HSE06 run on complex of added H and an As dangling bond (back bonds to two Ga and one In) in the vicinity of the Al2O3–In0.5Ga0.5As(110) interface, interface 1 (upper (110) face of In0.5Ga0.5As under Al2O3), 0.6 Å into In0.5Ga0.5As (remark: one site in one model) finished: net spin moment of the cell at charge 0 = 0.00 Bohr magnetons
r2SCAN+rVV10 run on unmodified β-Ga2O3(010) surface, top Ga atom (originally bonded to 3 O) carrying 1 CH3COO (the surface has 1 H on its O atoms), 1.37 nm² slab cell (remark: the surface is metastable, as it has a lower form) finished: Bader charge q of the gallium atom = 1.96 e, total ligand charge by Bader partitioning = -0.66 e, outward relaxation of the Ga atom = 0.30 Å, length of the shortest bond between Ga and a surface atom = 1.76 Å, number of bonds anchoring the gallium atom to the surface that remain = 3
rev-vdW-DF2//r2SCAN+rVV10 run on SiCl2 on beta-Si3N4 (0001) having 6.0 NH2/nm² plus 6.0 NH/nm², intact molecule, surface coverage 0.67 nm^-2 (remark: not checked against measurements; at best metastable, as a reacted form is lower in r2SCAN+rVV10) finished: adsorption energy, defined as E(adsorbate/surface) − E(surface) − E(free adsorbate) = -1.48 eV
ωB97M-V/SMD//B3LYP-D4 with no outer waters run on uncharged aqueous species [Si(OH)4], tetrahedrally coordinated, S = 0 state finished: highest occupied molecular orbital (HOMO) energy = -11.396 eV, orbital energy of the possibly diffuse LUMO = 0.559 eV, ΔG_solv (implicit solvent) = -68.9 kJ mol⁻¹, molecular dipole moment = 0.03 D
r2SCAN+rVV10 run on NF3 + bare siloxane-terminated α-quartz SiO2(0001) system, intact molecule, surface coverage 0.70 nm^-2 finished: E_def(surface) = 0.00 eV, adsorbate deformation energy = 0.00 eV, adsorbate-surface interaction energy E_int at the adsorbed geometry = -0.20 eV, ΔEc,nl on adsorption (nonlocal dispersion term) = -0.13 eV, ΔZPE_ads = 0.01 eV, highest harmonic wavenumber of the adsorbate = 1044 cm⁻¹
B2GP-PLYP-D3(BJ)//ωB97X-D3(BJ) run on gaseous TiCl(OMe), name: chloro(methoxo)titanium (remark: the singlet is spin-contaminated, so the true gap is probably about twice this) finished: singlet–triplet electronic energy gap (ES − ET) = 0.42 eV
transition-state theory on optB88-vdW//r2SCAN+rVV10 run on amorphous InGaZnO4 with 6.9 OH per nm², reaction O-H* + SiMe3(NMe2) → O-SiMe3* + HNMe2 (SiMe3(NMe2) = (dimethylamino)trimethylsilane), 1.16 nm² cell, gas at 10 Pa (remark: r2SCAN+rVV10 missed its lab check on sticking probabilities; one patch of a glass that a learned potential made; the slab has a lower form) finished: log10(r_net / s⁻¹) per site at 150 °C, competing reactions neglected = 1.9, log10(r_net / s⁻¹) per site at 250 °C, competing reactions neglected = 1.0, log10(r_net / s⁻¹) per site at 350 °C, competing reactions neglected = 0.5, log10(r_net / s⁻¹) per site at 450 °C, competing reactions neglected = 0.1
RPBE on r2SCAN geometries run on Mo_Ni substitutional defect in amorphous Ni55W45, average over sites (remark: not checked against measurements; a learned potential made the glass; only 2 sites gave a value; sites were chosen for an easy hop of the host's atom) finished: vacancy binding energy, Eb, with a neighbouring Ni vacancy (positive if attractive) = 0.00 eV
r2SCAN+rVV10 on rev-vdW-DF2 geometries run on bare Cu(100), ordered monolayer of the phosphonic acid C10H6F17O3P (R-PO(OH)2 → RPO3H* + ½ H2, R = 1H,1H,2H,2H-perfluorodecyl) (remark: not checked against measurements; a small difference, which magnifies errors) finished: grafting energy per additional molecule between grafting densities of 2.25 and 2.63 nm⁻² (negative = favourable) = -3.1 eV, grafting energy per additional molecule between grafting densities of 2.63 and 3.16 nm⁻² (negative = favourable) = -2.2 eV
harmonic transition-state theory on rev-vdW-DF2 run on the reaction Al(CH3)3Cl* → Al(CH3)2Cl* + CH3* on Al-terminated RuAl(100) (remark: this method missed its lab check on barriers; an adsorbate has partly split; only an estimate, as no saddle converged) finished: log10 of the forward rate constant in s⁻¹ at 200 °C = 8.9, log10 of the forward rate constant in s⁻¹ at 300 °C = 9.7, log10 of the forward rate constant in s⁻¹ at 400 °C = 10.2
HSE06 on r2SCAN+rVV10 geometries run on freestanding (101)-oriented HfO2 thin film 8 cation layers thick, cut from the ferroelectric orthorhombic Pca2_1 phase, bulk polarization along c, N in place of O on the positive termination and H⁺ bound to the negative one, 1 of each per 36 Å² cell (remark: not checked against measurements; sensitive to the arrangement of H) finished: E_vac at the face with positive polarisation charge referenced to E_vac at the face with negative polarisation charge = 0.84 eV, ionization potential change ΔI compared with the bare slab (bulk valence band top to vacuum level, both faces averaged) = -0.35 eV
harmonic transition-state theory on optB88-vdW//rev-vdW-DF2 run on RuH(PF3)2* → RuH(PF3)* + PF3* on Ru(0001) (remark: the same calculation in rev-vdW-DF2 missed its lab check on barriers; a bond is so stretched that an adsorbate may be little more than its pieces; a ligand is bound by another atom than usual) finished: log10 of the forward rate constant in s⁻¹ at 200 °C = 12.9, log10 of the forward rate constant in s⁻¹ at 300 °C = 12.9, log10 of the forward rate constant in s⁻¹ at 400 °C = 12.9, log10(k_rev/s⁻¹) at 300 °C, per site at unit coverages = 9.4
PBEsol ΔSCF on r2SCAN+rVV10 geometries run on OH/H-terminated Si(100)-(2×1) (one of each per dimer, all OH on the same side of the dimer row), F atom (bonded to Hf; one of 4 alike) of intact adsorbed HfF4, surface coverage 0.85 nm⁻² (remark: its lab check passed, but had no case like this) finished: F 1s binding energy (referenced to the vacuum level of the adsorbate-free surface, calibrated to one measured line) = 689.41 eV
HSE06 + Boltzmann transport with a constant relaxation time run on Li2PdAl (F-43m), r2SCAN-optimized geometry (remark: the same calculation in r2SCAN missed its lab check on Hall coefficients for a constant mean free path; the mean Hall coefficient's sign depends on the scattering that is assumed) finished: ordinary low-field Hall coefficient RH at 295 K (negative for electrons) = 0.423 ×10⁻¹⁰ m³/C
r²SCAN run on scandium trialuminide (Al3Sc) (Pm-3m), S bound to the Sc vacancy (remark: not checked against measurements) finished: log₁₀ cv for 50% S trapping at 100 °C (cv in vacancies per host atom) = -24.4, log₁₀ cv for 50% S trapping at 400 °C (cv in vacancies per host atom) = -13.7, log₁₀ cv for 50% S trapping at 800 °C (cv in vacancies per host atom) = -8.7
ωB97X-D3(BJ) run on gaseous SeO2F2⁻, doublet, anion of: difluorodioxoselenium finished: central atom–ligand distance d(Se–O) = 1.611 Å, central atom–ligand distance d(Se–F) = 1.896 Å, F–Se–F angle = 142 degrees, F–Se–O valence angle = 100 degrees, O–Se–O angle = 116 degrees